Simulation summary

| crystal | case | theory | remark | result |
|---|---|---|---|---|
| Si(100)-(2×1), with one H on each dimer atom | etch step H2O2(g) → H2O (near the surface, with no covalent bond to it) + O (on the site's neighbour Si and a further Si), with the surface's Si-Si and P-Si parted (the first reaction of H2O2 near the Si-Si back bond of (*Si)2(*SiH)SiH; doped with P; P in place of a subsurface Si, two bonds from the site), 1.18 nm² cell | r²SCAN+rVV10 | a state is metallic, and so sensitive to the k-mesh; for very heavy doping, and the dopant's effect is uncertain by about 0.1 eV | vibrational zero-point correction to the product energy with respect to the infinitely separated reactants 0.00 eV |
| amorphous In-Ga-Zn oxide (In:Ga:Zn = 5:1:6) | O atom (bonded to 1 In and 3 Zn at 1.93 to 2.20 Å), defect-free, quenched sample 7 | r2SCAN meta-GGA | such values missed their lab check; a learned potential made the glass | oxygen-17 quadrupolar coupling C_Q 2.33 MHz; electric field gradient asymmetry parameter 0.69 |
| interstitial O near the interface of amorphous HfO2 on amorphous InGa3Zn2O8 | 0.3 Å into the amorphous InGa3Zn2O8 from interface 1, bonded to 1 O + 2 Zn at charge +1, bonded to 2 Hf + 2 Zn at charge -2 | HISS | one site in one model; not converged with the cell's size; the same calculation in HSE06 missed its lab check | Fermi level above the amorphous InGa<sub>3</sub>Zn<sub>2</sub>O<sub>8</sub> VBM at which charge states +1 and 0 have equal formation energy 2.28 eV |
| a-Si<sub>2</sub>N<sub>2</sub>O (1.7 NH<sub>2</sub> nm⁻², 3.4 OH nm⁻², 3.4 NH nm⁻²) | etch step (*NH)2(*O)SiF + HCl(g) → (*NH)(*O)SiClF + *NH2 (HCl breaking the Si-N back bond), Si–F = 1.59 Å, Si–O = 1.64 Å and Si–N = 1.69/1.71 Å at the reacting Si before scission of its 1.71 Å bond, 1.18 nm² supercell | r²SCAN+rVV10 | a proton is already shared or passed in the adsorbed state; one patch of a glass that a learned potential made; one site of one small amorphous model; the surface is metastable, as it has a lower form | ZPE(adsorbed reactant state) − ZPE(separated reactants) 0.13 eV |
| In<sub>2</sub>O<sub>3</sub> in the amorphous phase | O atom (bonded to 3 In; to 4 In without the defect; 2.51 Å from the defect) at an O vacancy holding two H (charge +2; as one H on metal and a hydroxyl; the missing O was bonded to 4 In; nearest metals In at 2.0 Å, In at 2.3 Å, In at 2.4 Å, In at 2.9 Å and In at 4.0 Å) | HSE06 on r²SCAN geometries | such values missed their lab check; a learned potential made the glass | oxygen-17 quadrupolar coupling C_Q 5.25 MHz |
| gas-phase dissociation YPhCl2⁻ (rearranged) → YCl2⁻ + Ph | - | ωB97M-V//ωB97X-D3(BJ) | not checked against measurements | ΔE of dissociation at 0 K 3.09 eV |
| tellurantimony (antimony telluride) | Ar at an interstitial site (Ar<sub>i</sub>) | r²SCAN+rVV10 with HSE06 band edges | a lower state may be missing; this method missed its lab check | only stable charge state 0.00 e |
| amorphous In-Ga-Zn oxide (In:Ga:Zn = 1:3:2) | Ga atom (with a share of the trapped electrons; neighbours O at 1.88, 1.95 and 1.98 Å; nearest metal Ga at 2.52 Å; 1.64 Å from the defect) at an O vacancy holding one H (charge -1; as H on metal; the missing O was bonded to 2 Ga and 1 Zn; nearest metals Ga at 1.5 Å, Ga at 1.6 Å, Zn at 2.0 Å, Ga at 3.5 Å and Zn at 3.5 Å) | r²SCAN ΔSCF | not checked against measurements; a learned potential made the glass; metals trap two of the electrons, and in HSE06 such forms are almost never as stable as charge +1; without the cell's charged background, about 0.2 eV higher per unit of positive charge | Ga 2p core-level binding energy shift relative to the Ga average in the defect-free film -0.34 eV |